DFT results

compound, symmetry, system, experiment, functional, remark, result
MgCaSeS, Amm2, -1.2% uniaxial deformation along [010], -, HSE06, without LO-TO splitting, top zone-centre optical mode 357 cm⁻¹
Zn2SnO4, I-42m, -, -, PBEsol, -, lowest optical-branch frequency at the BZ center (negative for an imaginary mode) 121.8 cm⁻¹; directionally averaged lattice thermal conductivity κL at 300 K 7.080 W m⁻¹ K⁻¹; κL perpendicular to c at 300 K 5.229 W m⁻¹ K⁻¹; lattice thermal conductivity κL along c at 300 K 10.78 W m⁻¹ K⁻¹; average lattice thermal conductivity of the isotopically pure crystal at 300 K 7.223 W m⁻¹ K⁻¹
GaIn3P3As, Cm, "(001) biaxial strain, ε = +1.2%", -, evGW@r²SCAN, -, calculated Eg 1.1 eV
stannite-type ZnCu2GeS4, -, -, "band gap = 2.25 eV (stannite, 300 K, direct)", HSE06, -, calculated Eg 1.7 eV
Ca2MgSbBi, Cmc2_1, -, -, PET-OMAD-S+D3(BJ) (machine-learned potential), without LO-TO splitting, top zone-centre optical mode 277 cm⁻¹
AlBN2, R3m, "(0001) biaxial strain, ε = +2%", -, HSE06, -, calculated Eg 4.5 eV
HfTa3C4, Pmmm, -, -, PET-MAD-S 1.6 (machine-learned potential), -, cell volume per atom 11 Å^3/atom
BiSbOS2, P4/nmm, "+3% biaxial strain in the (001) plane, other dimensions held", -, rVV10, -, energy difference ΔE with respect to the unstrained lattice 22.39 meV per atom; avg. in-plane stress (+ = tension) 5.074 GPa